DFT results

Hg₇Se₆Te in R3m, under 0.5 GPa; SevenNet-0+D3(BJ) (machine-learned potential); average volume per atom: 30 Å3/atom
Ti₆N in Cmmm; DFT (PBEsol); Debye temperature Θ_D from the average sound velocity: 550.6 K
Zr₃S₂Se₄ in P3m1; r²SCAN+rVV10; calculated lowest direct band-gap energy E_dir: 1.230 eV
MgCN₂ in P6₃/mmc; DFT (r2SCAN) (remark: without LO-TO splitting); top zone-centre optical mode: 2287 cm^-1
Al₂GaInN₄ in R3m; DFT (PBEsol) (remark: doubtful); static relative permittivity: 10
GeSi₄C₄Sn in P3m1; DFT (r2SCAN); enthalpy of formation: 0.2 eV atom⁻¹
SrAuNiZn in R3m; BEEF-vdW; calculated VBM–CBM gap: 0.0 eV
AuKICl in R3m; evGW@r²SCAN; calculated VBM–CBM gap: 6.6 eV
BaIrCuZn in R3m; DFT (PBEsol); enthalpy of formation: -0.1 eV atom⁻¹
Zr₂MgN in R3m; rSCAN; density of states N(E) averaged over approximately E_F ± 0.2 eV: 0.583 states/eV per atom; Fermi velocity averaged over the Fermi surface: 3.585 10⁵ m/s
LaCsO₂ in P6₃/mmc; DFT (PBEsol); average volume per atom: 20 Å3/atom
Sc₂Y₂SeS₃ in Pm; SCAN; density of states N(E) averaged over approximately E_F ± 0.4 eV: 0.399 states/eV per atom
Pt₂ZrS₂Se₄ in P3m1, +3% shear deformation between [11-20] and [1-100]; DFT (LDA); calculated VBM–CBM gap: 0.0 eV
AuCa₂N in R3m; DFT (r2SCAN); enthalpy of formation: -0.9 eV atom⁻¹
SnBeSb₂ in I-42d; SCAN+rVV10; average volume per atom: 28 Å3/atom
AlTaZrC in P6₃mc; PET-OMat-S (machine-learned potential); single-crystal elastic constant C44: 107.3 GPa; ν_H: 0.224; polycrystalline longitudinal sound velocity: 5.875 km/s; shear sound speed (polycrystalline): 3.505 km/s; Debye temperature Θ_D from the average sound velocity: 459.7 K
Zr₄P₂Se₃S in Pm; rVV10; average volume per atom: 23 Å3/atom
NaLa2TaO6 in P21/c, +1.5% shear strain between [010] and [100]; DFT (PBEsol) (remark: without LO-TO splitting); top zone-centre optical mode: 725 cm^-1
Al₄Cu₂Ni in I4/mmm; DFT (PBEsol); bulk modulus: 129 GPa
FeCo4 in I4/m; PBEsol+SOC; density of states N(E) averaged over approximately E_F ± 0.2 eV: 1.035 states/eV per atom; maximum spin magnetic moment on a single atom: 2.485 Bohr magnetons; maximum magnitude of the site-projected orbital moment: 0.072 Bohr magnetons
L12 PtFe₃, (111)-plane biaxial strain: +3%; hybrid DFT (HSE06) (remark: doubtful: the cells may be in different spin or electronic states, so their differences needn't come from the stated change; without LO-TO splitting); top zone-centre optical mode: 284 cm^-1
PtRuZrSc in F-43m, (001)-plane biaxial strain: +1%; PET-OMat-S (machine-learned potential); softest optical mode frequency at q = 0 (negative if unstable): 98.69 cm^-1
GaAlAsBi in R3m; PET-OMat-S (machine-learned potential); bulk modulus: 46 GPa
Ti₂NbTaC₂ in P3m1, with the lattice vectors of TaNbMo₂C₂; DFT (LDA); density of states N(E) averaged over approximately E_F ± 0.2 eV: 0.960 states/eV per atom